Within hybrid DFT (HSE06), Ag4Y4TeSe7 (P3m1, trigonal) (remark: doubtful: the cell and its end members may not have kept one structure) is found to have a mixing energy relative to YAgSe2 and YAgTe2 in the P-3m1 structure of 5.602 meV/atom.

The (100) surface of In5PAs4 (Imm2) (6.4 Å film) was studied in WC (remark: doubtful: it includes the strain energy of another functional's geometry), where its surface energy equals 0.62 J m-2.

Within WC, a neutral rhodium-on-copper antisite (RhCu) in CuAuRh2Mg4 (R-3m, rhombohedral) (32-atom cell, from the pure elements) (remark: doubtful: it includes the strain energy of another functional's geometry) is found to have a defect formation energy of -1.03 eV.

Measurements on KTaO3 (Pm-3m) find a band gap of 3.62 eV (cubic perovskite, 286 K, second of two analyses of same data, Faraday effect). Within hybrid DFT (HSE06), cubic potassium metatantalate is found to have a computed widest gap in the density of states around E_F of 3.574 eV and a computed occupied-unoccupied gap of 3.574 eV.

CdCa2AsSb (Cmc2_1, orthorhombic) was studied in DFT-PBEsol, where its threshold energy for strong absorption (10 per micrometer) equals 1.553 eV, its spectral reflectance at 589 nm equals 44.37 %, its index of refraction n for 589 nm light equals 4.672, its 589 nm extinction coefficient equals 1.192, its index of refraction n for 193 nm light equals 1.074 and its 193 nm extinction coefficient equals 1.871.

Within SevenNet-0 (machine-learned potential), Ga substituting for Ge (6-fold site) in SrGe2O5 (C2/c) (1 in 8) is found to have an energy of substitution of 0.63 eV.

A free-standing 2D crystal of WFeO4Cl (P4/nmm, tetragonal) (2 layers) was studied in TASK (remark: not the ground state), where its largest single-site spin moment (m_max) equals 4.207 μB.

The (110) surface of Ti3MoPt (Cmcm) (8.5 Å film) was studied in hybrid DFT (HSE06) (remark: doubtful: it includes the strain energy of another functional's geometry), where its surface energy equals 2.55 J m-2.